First-principles data

amorphous InGaZnO4 of low density (5.24 g/cm³), O atom (bonded to 1 In and 3 Zn; 3.08 Å from the defect) at an O vacancy (charge 0; the missing O was bonded to 1 In, 1 Ga and 1 Zn; nearest metals Ga at 1.4 Å, Zn at 1.8 Å, In at 2.2 Å, Zn at 3.0 Å and In at 3.5 Å) by r²SCAN (remark: not checked against measurements; a learned potential made the glass; with the core hole its sign may differ) -> initial-state O 1s binding-energy shift (relative to its element's mean in the defect-free film) 0.16 eV, initial-state O 1s binding-energy shift (relative to the same atom without the defect) -0.10 eV
amorphous In-Ga-Zn oxide (In:Ga:Zn = 4:2:3), O atom (bonded to 2 In and 1 Zn; to 2 In and 2 Zn without the defect; 2.73 Å from the defect) at an O vacancy (charge 0; the missing O was bonded to 3 In; nearest metals In at 1.5 Å, In at 2.1 Å, In at 2.5 Å, Zn at 2.8 Å and Zn at 3.3 Å) by r²SCAN (remark: not checked against measurements; a learned potential made the glass; with the core hole its sign may differ) -> initial-state O 1s binding-energy shift (relative to its element's mean in the defect-free film) 0.07 eV, initial-state O 1s binding-energy shift (relative to the same atom without the defect) 0.15 eV